formula	symmetry	case	functional	remark	highest zone-center phonon frequency [cm-1]
Ta3TiW2C3	P3m1	-	PBEsol	without LO-TO splitting	687
Fe2CoGe	P4/mmm	-	rVV10	without LO-TO splitting	280
Sc4PtCo2Ga intermetallic	R-3m, #166	-	PET-OMat-S (machine-learned potential)	without LO-TO splitting	254
zirconium titanium silicide (ZrTiSi)	P-62m, #189	-	SevenNet-l3i5 (machine-learned potential)	without LO-TO splitting	360
W4Ru5Ag intermetallic	C2/m, #12	-	PBEsol	without LO-TO splitting	243
Sr2Ba2SiGe	Imma	-	MACE-MPA-0 (machine-learned potential)	without LO-TO splitting	229
iron gallium nitride (Fe6Ga2N)	P4/mmm, #123	-	SevenNet-l3i5 (machine-learned potential)	without LO-TO splitting	466
BaAg2ZnPb	Imm2	-	PET-MAD-S 1.6 (machine-learned potential)	without LO-TO splitting	159
BaSrMg5Hg5 intermetallic	Pmmm, #47	-	PET-OMat-S (machine-learned potential)	without LO-TO splitting	266
scandium indium carbide (ScIn3C3)	P63/mmc, #194	at the lattice parameters of ScGa3C3	PET-OMat-S (machine-learned potential)	without LO-TO splitting	833
InCuAl2O4	P-6m2	-0.75% uniaxial strain along [11-20]	PBEsol	without LO-TO splitting	787
lithium tantalum telluride (LiTaTe2)	P63/mmc, #194	-	WC	without LO-TO splitting	360